SnCdNa₂ (space group P6₃/mmc); r²SCAN+SOC (remark: The undoped crystal's own electrons and holes change the coefficient by 10 μV/K or more up to 10²⁰ per cm³ at 300 K, up to 10²⁰ at 600 K and up to 10²⁰ at 900 K, and the second set's often at heavier doping and lower temperature too. Those values, of which some even have their sign reversed, hang on the overlap, and on giving electrons and holes the same relaxation time. r2SCAN can close a real gap. HSE06 gives these bands no gap); thermoelectric power of the undoped crystal at 300 K -4 uV/K; thermoelectric power of the undoped crystal at 600 K 2 uV/K; thermoelectric power of the undoped crystal at 900 K 4 uV/K
normal spinel magnesium orthostannate (space group Fd3̄m), at 300 K; r²SCAN; ω at 50% κph accumulation 79 cm-1; ω at 90% κph accumulation 252 cm-1
IrCa₃O₆ (space group R3̄), at 600 K; r²SCAN; intragranular κ_lat along the a axis (grain size 100 nm) 2.9 W/mK; intragrain lattice thermal conductivity along b for a grain size of 100 nm 2.9 W/mK; single-grain lattice thermal conductivity κl (c axis, 100 nm grain) 2.5 W/mK
ScAs₃O₉ (space group Cc); r²SCAN; heat capacity per unit mass at constant volume and 298 K 0.558 J/(g K)
HgP2 (space group R3m), holes; r²SCAN+SOC (remark: The undoped crystal's own electrons and holes change the coefficient by 10 μV/K or more up to 10¹⁸ per cm³ at 600 K and up to 10¹⁹ at 900 K, and the second set's often at heavier doping and lower temperature too. Those values, of which some even have their sign reversed, hang on the gap, and on giving electrons and holes the same relaxation time. r2SCAN usually makes a gap too narrow. HSE06 gives these bands a gap of 0.66 eV); absolute Seebeck coefficient S(T = 900 K) at doping level N = 1e+18 cm⁻³ -91 uV/K; absolute Seebeck coefficient S(T = 900 K) at doping level N = 1e+19 cm⁻³ 232 uV/K; absolute Seebeck coefficient S(T = 900 K) at doping level N = 1e+20 cm⁻³ 408 uV/K; absolute Seebeck coefficient S(T = 900 K) at doping level N = 1e+21 cm⁻³ 215 uV/K
Zn₂MgP₂ (space group P3̄m1), free holes; r²SCAN+SOC (remark: The undoped crystal's own electrons and holes change the coefficient by 10 μV/K or more up to 10¹⁸ per cm³ at 900 K, and the second set's often at heavier doping and lower temperature too. Those values hang on the gap, and on giving electrons and holes the same relaxation time. r2SCAN usually makes a gap too narrow. HSE06 gives these bands a gap of 1.22 eV); absolute Seebeck coefficient S(T = 600 K) at doping level N = 1e+18 cm⁻³ 644 uV/K; absolute Seebeck coefficient S(T = 600 K) at doping level N = 1e+19 cm⁻³ 447 uV/K; absolute Seebeck coefficient S(T = 600 K) at doping level N = 1e+20 cm⁻³ 254 uV/K; absolute Seebeck coefficient S(T = 600 K) at doping level N = 1e+21 cm⁻³ 90 uV/K
distrontium germanide (space group Fm3̄m); r²SCAN; F_vib including zero-point energy at 50 K 18 meV atom⁻¹; F_vib including zero-point energy at 100 K 11 meV atom⁻¹; F_vib including zero-point energy at 200 K -18 meV atom⁻¹; F_vib including zero-point energy at 298 K -58 meV atom⁻¹; F_vib including zero-point energy at 600 K -226 meV atom⁻¹; F_vib including zero-point energy at 1000 K -510 meV atom⁻¹
Sn₂RuNiTa₂ (space group I4̄2d); HSE06+SOC; intrinsic carrier conc. (T = 300 K) 6.4e+13 cm^-3; intrinsic carrier conc. (T = 600 K) 1.3e+17 cm^-3; intrinsic carrier conc. (T = 900 K) 2.6e+18 cm^-3
ordered In₀.₂₅Al₀.₇₅N (space group Cm); r²SCAN; fixed-lattice dE_VBM/dT at 300 K 0.20 meV/K; VBM ZPR (fixed lattice) 168 meV; VBM renormalization at 300 K without thermal expansion 202 meV
AlInMgO₄ (space group P4₁22); r²SCAN (remark: signs depend on the cell's orientation); ionic Pockels tensor component r41^ion 0.02 pm/V
LiPrGe (space group P-62m), electrons; HSE06; absolute Seebeck coefficient S(T = 600 K) at doping level N = 1e+18 cm⁻³ -40 uV/K; absolute Seebeck coefficient S(T = 600 K) at doping level N = 1e+19 cm⁻³ -54 uV/K; absolute Seebeck coefficient S(T = 600 K) at doping level N = 1e+20 cm⁻³ -76 uV/K; absolute Seebeck coefficient S(T = 600 K) at doping level N = 1e+21 cm⁻³ -20 uV/K
ScGaO3 (space group P63cm); r²SCAN; minimum Ga–O interatomic distance 1.90 angstrom; minimum Sc–O interatomic distance 2.13 angstrom
YLaBa₃S₆ (space group R3̄c); r²SCAN+rVV10; minimum Y–S interatomic distance 2.71 angstrom; minimum La–S interatomic distance 2.91 angstrom; minimum Ba–S interatomic distance 3.16 angstrom
InIrZrMg (space group F4̄3m); r²SCAN (remark: signs depend on the cell's orientation); ionic Pockels tensor component r41^ion -1.25 pm/V
AsPO₄ (space group Pnma), 2p3/2 core orbital of phosphorus; HSE06; binding energy EB (E_VBM = 0) 130.38 eV
ordered BaZr₀.₅Ti₀.₅N₂ (space group P4mm); r²SCAN; mean Ba on-site force constant 84 N/m; mean Zr on-site force constant 388 N/m; mean Ti on-site force constant 357 N/m; mean N on-site force constant 180 N/m